With DFT-r2SCAN, we obtain for RbMnRuAs2 in I-4m2 a colour CIELAB (L*) of 65, a colour CIELAB (a*) of 6, a colour CIELAB (b*) of 0.00 and a colour CIELAB (C*) of 6.

With DFT-r2SCAN, we obtain for CaPdAl3 in I4mm an absorption of a small sphere in water (400 to 700 nm) of 21 μm²/μm³ and an absorption of a small sphere in water (700 to 1350 nm) of 4.3 μm²/μm³.

Calculations on Ra2FePaO6 in Fm-3m with r2SCAN+U shifted to the HSE06 gap yield an onset of direct absorption at 10 per μm of 4.32 eV, a direct absorption at 589 nm of 0.00 per μm and an efficiency of an ideal solar cell 0.5 μm thick by direct absorption of 0.6 %.

With DFT-r2SCAN, we obtain for PuCuAsO in P4/nmm a site moments (Pu) of 4.04 μB, a site moments (Cu) of -0.08 μB, a site moments (As) of -0.10 μB and a site moments (O) of -0.06 μB.

With r2SCAN shifted to the HSE06 gap, we obtain for V9Se8 in P1 a theoretical onset above band gap of 0.16 eV, an onset of direct absorption at 10 per μm of 1.07 eV, a direct absorption at 589 nm of 31 per μm and an efficiency of an ideal solar cell 0.5 μm thick by direct absorption of 24.0 %.

Calculations on LiAlSnO4 in Imma with DFT-r2SCAN yield an electron mass (along b) of 0.34 m_e, an electron mass (along c) of 0.38 m_e and an electron mass (along a) of 0.43 m_e.

With DFT-r2SCAN, we obtain for ScNb2Al in P4/mmm a quadrupole coupling size (Nb) of 17.4 MHz, a highest NQR line (Nb) of 2.67 MHz, a field gradient Vzz (Al) of -1.26 ×10²¹ V/m², a field gradient's asymmetry (Al) of 0.00, a quadrupole coupling size (Al) of 4.47 MHz and a highest NQR line (Al) of 1.34 MHz.

With DFT-r2SCAN, we obtain for 6H-ZnSe in P63mc an electrons per atom (filled shells, Zn 3d) of 10, a band centre from the valence band top (filled shells, Zn 3d) of -6.41 eV, an electrons per atom (filled shells, Se 4p) of 5.2 and a band centre from the valence band top (filled shells, Se 4p) of -2.49 eV.

Calculations on Y6SnTe3S2 in C2/m with r2SCAN+rVV10 yield a states at Fermi level with spin-orbit coupling of 0.42 per eV per atom.

Calculations on MnGa in I4/mmm with DFT-r2SCAN yield a nearest neighbours (Ga–Ga) of 2.49 Å and a nearest neighbours (Mn–Mn) of 2.67 Å.

Calculations on Na2PuS3 in C2/m with DFT-r2SCAN yield a volume of 23.0 Å³ per atom.

Calculations on ZnScInTe3 in Cmcm with r2SCAN+rVV10 yield a hole mass (along b) of 0.33 m_e, a hole mass (along a) of 0.47 m_e and a hole mass (along c) of 0.97 m_e.